DFT results

formula, symmetry, system, functional, unit-cell parameter a [Å], lattice parameter b [Å], cell parameter along the c axis [Å], ρ [g cm⁻³], average nearest-neighbor distance ⟨d_NN⟩ [Å], minimum first-shell coordination distance d_min of Si [Å]
SnGe4Si, "Imm2, #44", +1% equibiaxial strain in (001), PBEsol, 4.129, 4.145, 17.19, 4.937, 2.491, 2.455